[r2SCAN] a Ga vacancy near the interface of Al2O3 on As-terminated In0.5Ga0.5As(001), 8.4 Å into the In0.5Ga0.5As from interface 2, the lower As-terminated (001) face of In0.5Ga0.5As against Al2O3, at a site bonded to 4 As, Fermi level at the VBM of In0.5Ga0.5As, against α-Ga (remark: one site in one model; the defect moves or rebonds away from this site; not converged with the cell's size; not checked against measurements): formation energy of the defect with charge q = +1 = 2.67 eV
[r2SCAN+rVV10//rev-vdW-DF2] C adatom on Ir(211) already carrying 5.5 O atoms/nm², in-plane cell area 1.09 nm² (remark: the same calculation in rev-vdW-DF2 missed its lab check on clean surfaces): formation energy referenced to gas-phase CH₄ and H₂ = 1.44 eV, change in adsorption energy relative to the clean surface (positive = weaker binding) = 0.16 eV